Calculated properties

According to PBEsol on HSE06 geometries, H_i–H_i in β-Si3N4 (charge -1, spin 1/2, about Cs symmetry, nucleus: Si with 4 N at 1.71 to 1.73 Å, 3.13 Å from the atom with the most spin, mean of 2 alike) (remark: this charge is never the stable one; the isotropic part lacks core polarization) has an A_iso(²⁹Si) of -104 MHz and an anisotropic ²⁹Si hyperfine constant b (A∥ = a + 2b) of -3.69 MHz.
According to DD-PBE0 on HSE06 geometries, As_Si–Pt_Si in diamond cubic Si in Fd-3m (charge 0, spin 1/2, about Cs symmetry, nucleus: Si with 1 Pt at 2.33 Å and 3 Si at 2.33 to 2.40 Å, 2.33 Å from the atom with the most spin, mean of 2 alike) (remark: the isotropic part lacks core polarization) has an A_iso(²⁹Si) of -76.7 MHz and an anisotropic ²⁹Si hyperfine constant b (A∥ = a + 2b) of -15.6 MHz.
According to DD-PBE0 on HSE06 geometries, As on Si's site next to B on Si's site in alpha-quartz SiO2 in P3221 (charge +1, spin 1/2, about C1 symmetry, nucleus: Si with 4 O at 1.59 to 1.70 Å, 1.7 Å from the atom with the most spin) (remark: HSE06, which gave the structure, may spread the hole too far; the isotropic part lacks core polarization) has an A_iso(²⁹Si) of 21.4 MHz and an anisotropic ²⁹Si hyperfine constant b (A∥ = a + 2b) of -0.68 MHz.
At the DD-PBE0 on HSE06 geometries level, the point defect In_Si in 4H-SiC in P63mc (4H polytype, charge 0, spin 1/2, on the hexagonal site of Si, about C1 symmetry, nucleus: Si with 4 C at 1.86 to 1.89 Å, 5.01 Å from the atom with the most spin) (remark: rough, as it's sensitive to the k-mesh; the isotropic part lacks core polarization) shows an A_iso(²⁹Si) of 16.6 MHz and an anisotropic ²⁹Si hyperfine constant b (A∥ = a + 2b) of -2.70 MHz.
According to r²SCAN on HSE06 geometries, the point defect Cu_Si in sinoite (Si2N2O) (charge -1, spin 1, about C1 symmetry, nucleus: Si with 1 O at 1.59 Å and 3 N at 1.74 Å, 3.06 Å from the atom with the most spin) (remark: the isotropic part lacks core polarization) has an A_iso(²⁹Si) of -5.82 MHz and an anisotropic ²⁹Si hyperfine constant b (A∥ = a + 2b) of -1.20 MHz.
At the r²SCAN on HSE06 geometries level, the point defect Cu_i in zinc-blende Si0.5Ge0.5 in F-43m (an ordered alloy, charge 0, spin 1/2, about Td symmetry, nucleus: Si with 4 Ge at 2.41 to 2.44 Å and 1 Cu at 2.45 Å, 2.45 Å from the atom with the most spin, mean of 4 alike) (remark: probably depends on the cell's size; the isotropic part lacks core polarization) shows an A_iso(²⁹Si) of -30.3 MHz and an anisotropic ²⁹Si hyperfine constant b (A∥ = a + 2b) of 0.18 MHz.
At the PBEsol on HSE06 geometries level, Si_Ga–Zn_Ga in InGaZnO4 (indium gallium zinc oxide) in P2/m (Ga and Zn ordered in rows, charge +1, spin 1/2, about C1 symmetry, nucleus: Si with 4 O at 1.64 to 1.68 Å, part of the defect, 5.18 Å from the atom with the most spin) (remark: the isotropic part lacks core polarization) shows an A_iso(²⁹Si) of 0.22 MHz and an anisotropic ²⁹Si hyperfine constant b (A∥ = a + 2b) of -0.07 MHz.